First-principles data

crystal; space group; system; theory; work function [eV]
CaPtCu; Imma, no. 74; (101) surface plane; r2SCAN+rVV10; 2.99
SrMg₅Ge₂; Immm, no. 71; (103) surface plane; r2SCAN meta-GGA; 3.89
Mn₂Pd₃; I4/mmm, no. 139; (105) surface plane; r2SCAN meta-GGA; 4.60
HfZrO; P21/c; (111) surface; r2SCAN meta-GGA; 3.11
BaAu₂Zn₂; I4/mmm, no. 139; (110) surface plane; r2SCAN+rVV10; 3.34
TaBe; Cmcm; (021) surface; r2SCAN meta-GGA; 5.02
B20 manganese monosilicide; P2₁3, no. 198; (100) surface plane; r2SCAN meta-GGA; 4.37
NaBC; P6₃/mmc, no. 194; (0001) surface plane; r2SCAN meta-GGA; 2.98
BaIrSi; P4/nmm; (001) surface; r2SCAN+rVV10; 2.68
TiTa₂B₂; P4/mbm, no. 127; (100) surface plane; r2SCAN meta-GGA; 4.01
Ti₃V₂Ge₃; P6₃/mcm, no. 193; (101̄2) surface plane; r2SCAN meta-GGA; 4.32
Ti₂MoPb; Fm3̄m, no. 225; (110) surface plane; r2SCAN meta-GGA; 4.28
antiperovskite Ca₃GeN; -; (310) surface plane; r2SCAN meta-GGA; 2.29
rock-salt tin arsenide; -; (210) surface plane; r2SCAN meta-GGA; 4.48
Ba₄BiS₂; Cmcm, no. 63; (023) surface plane; r2SCAN+rVV10; 2.20
Ti₃Nb₂C₄; C2/m, no. 12; (201) surface plane; r2SCAN meta-GGA; 3.59